substitutional In on an Hf site near the amorphous HfO<sub>2</sub>/amorphous In<sub>2</sub>O<sub>3</sub> interface (5.4 Å into the amorphous HfO2 from interface 1, at a site bonded to 7 O) was studied in r2SCAN (remark: one site in one model; includes a wider rearrangement of the stack; involves a charge at which the stack's own anions bond to each other; the same calculation in HSE06 missed its lab check), where its E(+1/-1) − E<sub>V</sub>, with E<sub>V</sub> of amorphous In<sub>2</sub>O<sub>3</sub> equals 0.29 eV.